We ran r2SCAN on a Si dangling bond (backed by three Si) with added SH near the interface of HfO2 on Si(001) (interface 1 (HfO2 on the upper Si(001) face), 0.6 Å into the Si) (remark: one site in one model; this method missed its lab check) and found that its S-H bond length, charge state 0 is 1.349 Å, its sulfur–hydrogen harmonic stretching wavenumber, charge state 0 is 2609 cm-1, its S-H stretching-mode wavenumber including anharmonicity, charge state 0 is 2507 cm-1, its harmonic S-D stretch wavenumber at charge state 0 is 1873 cm-1 and its anharmonic fundamental S–²H stretch wavenumber, charge state 0 is 1820 cm-1.
When a Si dangling bond (backed by two Ge and one O) with added SH near the interface of HfO2/SiO2 on Si0.75Ge0.25(001) strained to Si (0.4 Å inside Si0.75Ge0.25 from its lower (001) interface with SiO2 (interface 4)) is calculated with r2SCAN (remark: one site in one model; this method missed its lab check), the S-H bond length, charge state 0 is 1.345 Å, the sulfur–hydrogen harmonic stretching wavenumber, charge state 0 is 2658 cm-1, the S-H stretching-mode wavenumber including anharmonicity, charge state 0 is 2555 cm-1, the harmonic S-D stretch wavenumber at charge state 0 is 1909 cm-1 and the anharmonic fundamental S–²H stretch wavenumber, charge state 0 is 1856 cm-1.